DFT results

According to SCAN, SrIn2 (space group P6/mmm) (remark: doubtful) has an average Fermi velocity of 6.743 10⁵ m/s. According to GGA-PBE, TaNbAsP (space group Imm2) (+2.4% biaxial strain in the (001) plane, other dimensions held) (remark: doubtful) has an average Fermi velocity of 3.090 10⁵ m/s. At the r2SCAN meta-GGA level, HfMoN2 (space group P-3m1) shows an average Fermi velocity of 4.031 10⁵ m/s. At the GGA-PBEsol level, La2NP (space group R-3m) (-1.5% equibiaxial strain in (0001)) shows an average Fermi velocity of 3.575 10⁵ m/s.